{"formula": "O vacancy in a stack of monoclinic HfO2(010) sandwiched between TiN(001) electrodes", "case": "distance to the outermost electrode plane 6.5 Å, interface 1, in HfO2 (monoclinic), coordination 3 Hf, sheet density 9.4×10¹³ cm⁻²", "xc": "r2SCAN", "remark": "one site in one model", "charge state at the electrode's Fermi level [e]": 0.00, "number of Bader electrons that the electrode gains from the defect": 0.01, "shortest distance across the vacancy, Hf-Hf [Å]": 3.25}